binary-encounter-Bethe (BEB) theory on G0W0 levels//ωB97X-D3(BJ) predicts that gaseous SnCl4(SMe2) (name: tetrachloro(dimethyl sulfide)tin) (remark: not checked against measurements) has a total electron impact ionisation cross-section at 100 eV of 25.9 Å², a total electron impact ionisation cross-section at 200 eV of 19.7 Å², a total electron impact ionisation cross-section at 500 eV of 11.2 Å² and a total electron impact ionisation cross-section at 1000 eV of 6.68 Å².
rev-vdW-DF2 predicts that the reaction NH2* → NH* + H* on Si-terminated HfSi(210) (axes b < c < a) (remark: this method missed its lab check) has an energy barrier for the surface reaction from the adsorbed initial state of 0.97 eV.
r2SCAN predicts that HfO₂:(Y,Ta) in the polar Pca2₁ phase, on 6.25% and 6.25% of cation sites respectively ((001) film at 0% biaxial strain, one quasi-random Hf28Y2Ta2O64 cell, uniform polarization reversal with the polar and spacer layers swapping roles) (remark: the same calculation in r2SCAN+rVV10 missed its lab check; real films switch at far lower fields) has an intrinsic switching field from the maximum slope of the energy path, forward of 14.9 MV/cm and an intrinsic coercive field from max. dE/dP along the path, backward switching of 13.4 MV/cm.
r2SCAN gives oxygen vacancy (V_O) in amorphous indium niobium oxide with In:Nb = 5:1 (mean over sites) (remark: a learned potential made the glass; not checked against measurements) a smallest single-jump barrier for the vacancy to move, charge +2 of 0.56 eV.
HSE06 ΔSCF gives a Hf atom (bonded to 6 O at 1.97 to 2.20 Å; 4.9 Å into the amorphous HfO2 from the SiO2/HfO2 interface nearest the channel's upper face) in a stack of HfO₂/SiO₂ on Si₀.₅Ge₀.₅(001) pseudomorphically strained to Si (remark: atoms' shifts narrowly missed their lab check; one small model of the interface; the alloy is an ordered stand-in; a final state kept from drawing electrons into an empty level; the frozen core made Hf's shifts 21% too large in test molecules) a Hf 4f CLS vs. mean BE inside a-HfO₂ of 0.07 eV.
r2SCAN+rVV10 gives the reaction O-GeMe3* + H → O-GeMe2* + CH4 (ligand's removal by a hydrogen atom; following O-H* + GeMe4 → O-GeMe3* + CH4; the grafted Ge is bonded to one O of the surface) on α-cristobalite SiO2(101) with 4.9 single silanols per nm² (1.63 nm² cell) (remark: not checked against measurements) an E(TS) − E(adsorbed reactants) of 0.55 eV, an energy of the activated complex with the isolated reactants taken as zero of 0.50 eV, a reverse barrier from the adsorbed products of 1.83 eV and a largest energy rise from any state to any later state along the reaction coordinate, including product desorption of 0.55 eV.
r2SCAN on r2SCAN+rVV10 geometries predicts that an O atom (in C5H7O2; bonded to C, and to 2 Zn of the surface) of reacted acetylacetone (enol) (split into C5H7O2 (on Zn) and H (on O)) on fluorinated ZnO(101̄0) surface of wurtzite, 11.9 F per nm² (coverage 0.75 per nm²) (remark: the surface is metastable, as it has a lower form; other products may be lower) has an O Bader charge (ground state) of -1.25 e, an O Bader charge (core-hole state, incl. hole charge) of -0.76 e and a number of electrons gained by the adsorbate on core-hole formation from Bader analysis, which overestimates the charge transfer of 0.22.
HSE06 predicts that the V_O-Zn_Sn associate in tetragonal rutile SnO₂ (charge +1, spin 1/2, about Cs symmetry, nucleus: Sn with 6 O at 2.01 to 2.08 Å, 4.72 Å from the atom with the most spin) (remark: the isotropic part lacks core polarization) has a smallest-magnitude principal value of the ¹¹⁹Sn hyperfine tensor of 12.5 MHz, an A(¹¹⁹Sn) principal value (middle in magnitude) of 12.5 MHz and a principal ¹¹⁹Sn hyperfine coupling constant of largest magnitude of 13.4 MHz.
HSE06 ΔSCF gives an O atom (bonded to 3 Al at 1.82 to 1.93 Å; 2.8 Å from the defect's centre; 4.6 Å into the amorphous Al2O3 from the interface) at an O vacancy (charge 0; 1.9 Å into the amorphous Al2O3 from the interface) in a stack of amorphous Al₂O₃ on cubic bixbyite In₂O₃(001) (remark: atoms' shifts narrowly missed their lab check; one small model of the interface) a ΔEB(O 1s) relative to the same atom in the defect-free system of -0.03 eV.
RPBE//rev-vdW-DF2 gives CH₃ on Mo(321) in the presence of preadsorbed Cp (2.4 × 10¹⁴ cm⁻²) (1.67 nm² cell) (remark: the same calculation in rev-vdW-DF2 missed its lab check on clean surfaces; the layer has a lower arrangement that the search missed; the clean surface was searched harder than the layer; the clean surface's cell may differ in width) a change in adsorption energy relative to the clean surface (positive = weaker binding) of 0.66 eV.
r2SCAN predicts that interstitial hydrogen in amorphous indium–gallium–tin–zinc oxide, In:Ga:Sn:Zn = 2:1:1:2 (mean over O sites bonded to 1 In + 3 Zn) (remark: a learned potential made the glass; not checked against measurements) has an energy relative to the average O site, charge +1 of -0.24 eV.
r2SCAN+rVV10 predicts that Ag on Al's site in Al2SbAs [P-4m2] (an ordered alloy) (remark: this charge state isn't settled) has a shortest Ag–As bond length, q = 0 of 2.55 Å and a displacement of Ag from the lattice site in charge state 0 of 0.13 Å.
r2SCAN gives an interstitial C atom close to the interface between Al₂O₃ and 4H-SiC(0001) (3.1 Å into the amorphous Al2O3 from interface 1, the Si face, (0001), of 4H-SiC against Al2O3, bonded to 1 Al + 2 O at charge +2, bonded to 4 Al at charge -4, Fermi level at the VBM of 4H-SiC, against graphite) (remark: one site in one model; its depth differs with its charge; not checked against measurements) a formation energy, charge state +2 of 2.99 eV and a formation energy, charge state +1 of 3.56 eV.
HSE06 gives a regular near-interface Si–Si bond in SiO₂/Si₀.₅Ge₀.₅(001) (Si₀.₅Ge₀.₅ pseudomorphic to Si) (1.5 Å into the Si0.5Ge0.5 from interface 1, at a site bonded to 1 Ge + 1 O + 2 Si) (remark: one site in one model) a net spin magnetic moment in charge state +2 of 0.00 μB and a shortest distance across the site, Si-Si (charge state +2) of 3.06 Å.
HSE06 ΔSCF on r2SCAN geometries gives Zn on Al's site next to a vacancy of N in wurtzite AlN [P63mc] (charge -2, atom: N with 3 Al at 1.83 to 1.86 Å and 1 Zn at 2.08 Å, 2.1 Å from the defect) (remark: such values missed their lab check) a N 1s binding energy shift with respect to the pristine bulk of -1.78 eV.
rev-vdW-DF2 gives Si₃H₈(ads) → SiH₃SiH₂SiH₂(ads) + H(ads) over EtCp-precovered (1.9 per nm²) Ni/Si-terminated NiSi(111) (1.54 nm² cell) (remark: not checked against measurements) a ΔE of reaction with adsorbates at infinite separation of -1.18 eV.
HSE06 on r2SCAN geometries predicts that an H atom (neighbours Zn at 1.57 Å (which has 3 O), In at 1.91 Å (6 O), Zn at 2.12 Å (4 O); nearest O at 2.28 and 2.47 Å) at interstitial H (charge -1; as H on metal; nearest metals Zn at 1.6 Å, In at 1.9 Å, Zn at 2.1 Å, Zn at 2.6 Å and Zn at 3.2 Å) in amorphous In-Zn-O with In:Zn = 1:2 (remark: such values missed their lab check, which had only other elements; a learned potential made the glass; usually not the lowest form at this charge) has a ²H C_Q of 0.086 MHz and a quadrupole asymmetry parameter η of 0.19.
a mean-field microkinetic model on optB88-vdW//rev-vdW-DF2 (worse than guessing on published processes) predicts that HfN thermal ALD with alternating HfI₄ and (CH₃)₃CNH₂ pulses, HfI₄ first, on HfN(100) with mixed Hf–N termination (doses: 10 Pa for 2 s then 100 Pa for 10 s, with 5 s purges) (remark: this model missed its lab check; the model lacks some of a nitride's states, so a lack of growth may be false; no growth of HfN; that may be false, as this functional puts deposition too far uphill) has a net per-cycle Hf growth at 400 °C of 0.0060 atoms/nm² and a net per-cycle N growth at 400 °C of 0.0060 atoms/nm².
r2SCAN gives helium hopping between interstitial positions in WC [#187] (at the highest saddle for diffusion along [001], He next to 3 C and 6 W) a minimum He-C distance of 1.81 Å, a minimum He-W distance of 2.24 Å, a distance between the He atom and the closest C site of the perfect lattice of 1.68 Å and a jump length λ of the helium atom of 2.84 Å.
LAK on r2SCAN geometries gives a Ga atom (neighbours O at 1.84, 1.84 and 1.85 Å; H at 1.63 Å; nearest metal In at 3.04 Å; 1.63 Å from the defect) at an O vacancy holding one H (charge +1; as H on metal; the missing O was bonded to 1 In, 2 Ga and 1 Zn; nearest metals Ga at 1.9 Å, In at 2.4 Å, Zn at 2.5 Å, Ga at 2.6 Å and Ga at 3.5 Å) in a-InGaZnO (In:Ga:Zn = 3:2:1) (remark: such values missed their lab check; a learned potential made the glass) a ⁷¹Ga quadrupolar coupling constant C_Q of -11.2 MHz and a quadrupole asymmetry parameter η of 0.50.
HISS gives an O vacancy near the interface of GeO2 on Ge(001) (model 2) (1.5 Å into the Ge from interface 1, total charge 0, reaction: Ge-Ge + H2O → Ge-OH + H-Ge) (remark: one path at one site in one model; the products have a lower arrangement; not checked against measurements) a back-reaction barrier, Eb,rev of 0.82 eV and an energy change of the reaction (products minus reactants) of 1.48 eV.
r2SCAN + one-dimensional multiphonon theory with HSE06 coupling predicts that an Oᵢ center in ordered Hf₀.₅Zr₀.₅O₂ [#7] (net spin 1 μB at charge -1 and 0 μB at charge -2) (remark: one charge is never the lowest (negative U); the host also self-traps holes; from an extrapolated curve; near or past the s-wave limit, so it only shows fast capture; depends on where the coupling is taken; such values missed their lab check badly, and real capture can be far faster) has a σp (direct multiphonon, 300 K, q = -2) of 1.1e-13 cm².
rev-vdW-DF2 gives the reaction Ir(MeCp)(cod)* → Ir(cod)* + (MeCp)* on Ir(111) precovered with 1.2 (MeCp) per nm² (1.61 nm² cell, cod: 1,5-cyclooctadiene) (remark: this method missed its lab check on clean surfaces' barriers; the path may rise further; any barrier to entering the layer is left out; only an estimate, as no saddle converged) a transition-state energy relative to the gas-phase reactant of 0.19 eV.
PBEsol ΔSCF on r2SCAN+rVV10 geometries predicts that a surface Ta atom (bonded to H and 10 Ta; level with the adsorbate-free surface's top heavy atom; one of 2 alike) beside reacted SiHMe3 (split into C3H9Si (on Ta) and H (on Ta)) on bare Ta(110) (coverage 0.81 per nm²) (remark: its lab check passed, but had no case like this; other products may be lower) has a Ta 4f7/2 core-level binding energy relative to EF (calibrated against one experimental peak) of 21.92 eV and a binding energy offset of the tantalum 4f7/2 photoemission peak from the substrate's own peak of 0.35 eV.